At the PBEsol+D3(BJ) level, the (110) surface of zinc-blende GaP (F-43m) (5.8 Å film) (remark: doubtful: it includes the strain energy of another functional's geometry) shows a surface energy of 1.22 J/m². When it is measured, the surface energy is 1.9 J/m² (zinc-blende, (110) face). At the PBEsol level, the (010) surface of AlInGa4P4As2 (Cm) (17.8 Å film) shows a surface energy of 0.83 J/m². According to SevenNet-0 (machine-learned potential), KMo3Te3(0001) surface (P63/m, hexagonal) (film thickness 4.6 Å) has a surface energy of 0.61 J/m². According to PBEsol, the (100) surface of InGa4As5 (I-4) (13.7 Å film) has a surface energy of 0.94 J/m². At the PBEsol level, CaSO4(1 1 0) surface (F-43m, cubic) (film thickness 6.0 Å) shows a surface energy of 0.16 J/m². At the SevenNet-0 (machine-learned potential) level, NiAl(1 0 0) surface (C2/m, monoclinic) (film thickness 10.7 Å) shows a surface energy of 1.88 J/m². According to PET-OMat-S (machine-learned potential), the (100) surface of Sc3In2N5 (C2/m) (4.7 Å film) has a surface energy of 2.10 J/m². According to PET-OMat-S (machine-learned potential), the (0001) surface of Nb2WMo2 (R-3m) (4.6 Å film) has a surface energy of 3.04 J/m². According to LAK, antifluorite Mg2Ge(3 1 1) surface (film thickness 17.3 Å) (remark: doubtful: it includes the strain energy of another functional's geometry) has a surface energy of 1.22 J/m². According to r2SCAN+D3(BJ), the (11-20) surface of InGaNSb (R3m) (9.7 Å film) (remark: doubtful: it includes the strain energy of another functional's geometry) has a surface energy of 0.44 J/m². According to MACE-MPA-0 (machine-learned potential), orthorhombic LaScO3(0 0 1) surface (film thickness 8.5 Å) has a surface energy of 1.11 J/m². At the SevenNet-l3i5 (machine-learned potential) level, the (010) surface of CoPtNiAl3 (Amm2) (8.2 Å film) shows a surface energy of 1.22 J/m². At the PET-MAD-S 1.6 (machine-learned potential) level, Hg5SSe2Te2(11-20) surface (R3m, rhombohedral) (film thickness 4.5 Å) shows a surface energy of 0.15 J/m². At the LDA level, NaAg2SbS4(1 0 0) surface (I-42m, tetragonal) (film thickness 15.2 Å) shows a surface energy of 0.43 J/m². At the PBEsol level, rock-salt YSb(0 0 1) surface (film thickness 9.2 Å) shows a surface energy of 0.65 J/m². According to LDA, YSc3InN5(1 1 0) surface (I4mm, tetragonal) (film thickness 9.2 Å) (remark: doubtful: it includes the strain energy of another functional's geometry) has a surface energy of 1.20 J/m². According to PET-OMat-S (machine-learned potential), the (100) surface of SnSi2CGe2 (Imm2) (5.6 Å film) has a surface energy of 1.01 J/m². At the r2SCAN level, the (001) surface of TiGeSi (C2/c) (10.8 Å film) (remark: doubtful: it includes the strain energy of another functional's geometry) shows a surface energy of 1.77 J/m². According to rigid-ion Morse (force field), the (100) surface of SnGeO4 (P-421m) (7.0 Å film) has a surface energy of 2.04 J/m². According to PET-OMAD-S (machine-learned potential), the (001) surface of NbPdSi (Pnma) (11.2 Å film) has a surface energy of 2.33 J/m². At the PBEsol level, PbS2(1 0 0) surface (I4/mcm, tetragonal) (film thickness 6.1 Å) shows a surface energy of 0.41 J/m². At the PBEsol level, monoclinic GaAlO3(1 0 0) surface (C2/m, monoclinic) (film thickness 11.7 Å) shows a surface energy of 0.77 J/m². According to PBEsol, the (001) surface of AuIn2Sn2 (C2/m) (19.1 Å film) (remark: doubtful: it includes the strain energy of another functional's geometry) has a surface energy of 0.43 J/m². According to MACE-MPA-0 (machine-learned potential), the (100) surface of LaSi2NbO8 (I-4m2) (6.9 Å film) has a surface energy of 0.41 J/m². At the PBE level, the (11-20) surface of NiAs-type MnSb (P63/mmc) (8.2 Å film) shows a surface energy of 0.90 J/m². According to PBEsol, InGaAsSb(11-20) surface (P3m1, trigonal) (film thickness 4.3 Å) has a surface energy of 0.34 J/m². At the PBE level, the (110) surface of Pt2Pd4GeSi2 (Amm2) (6.9 Å film) shows a surface energy of 1.32 J/m². At the PBEsol level, the (0 0 1) surface of low cristobalite (SiO2) (film thickness 7.0 Å) shows a surface energy of 2.06 J/m². In the lab, SiO2 (amorphous) shows a mean surface energy of 0.27 J/m² (surface enthalpy). According to MEAM (force field), Co4Pd3(1 0 0) surface (C2/m, monoclinic) (film thickness 5.2 Å) has a surface energy of 2.19 J/m². At the PET-OMat-S (machine-learned potential) level, Ga2AlAs2Sb(0 1 0) surface (Cm, monoclinic) (film thickness 6.3 Å) shows a surface energy of 0.57 J/m². According to r2SCAN, Mg2CdHg2S2Te3(0 1 0) surface (Cm, monoclinic) (film thickness 6.5 Å) (remark: doubtful: it includes the strain energy of another functional's geometry) has a surface energy of 0.31 J/m². According to PET-OMat-S (machine-learned potential), Ti2Si3Ge(1 0 0) surface (C2, monoclinic) (film thickness 4.2 Å) has a surface energy of 1.41 J/m².